Bi2PtZr6 in P-62m; DFT (r2SCAN); bulk elastic modulus 117 GPa
rock-salt NiO; DFT (r2SCAN); maximum local magnetic moment 1.57 μB; magnetization 0.00 T; ferromagnetic stabilization energy relative to the lowest competing magnetic order -168 meV per magnetic atom [lab value: ordered moment = 1.93 μB (for Ni)]
InSbSe in Pnma; r2SCAN+rVV10; calculated E_g 0.96 eV
Mo5Nb in Cmmm; r2SCAN+rVV10, from the optical spectrum; Drude plasma frequency 7.54 eV
Ti2Zr2N3 in C2/m; phonons alone in r2SCAN, at 300 K; electron mean free path λ at room temperature (r2SCAN, with any SOC correction) 4.3 nm; ρ_ph(300 K) 37.98 μΩ cm
GaTi5Sb3 in P63/mcm, (11-20) surface; DFT (r2SCAN); vacuum work function 3.96 eV
CsSmO2 in P63/mmc; PBEsol, with HSE06's band energies; μ(m*_DOS/m_0)^(3/2) for electrons 55 cm2/V·s; electron mobility along the c axis of a tetragonal, trigonal or hexagonal crystal 31 cm2/V·s
SnBeAsP in Cc; r2SCAN+rVV10; calculated density 4.66 g cm⁻³; energy above the lowest-energy combination of other phases 2 meV atom⁻¹; cohesive energy (E_coh) 3.77 eV per atom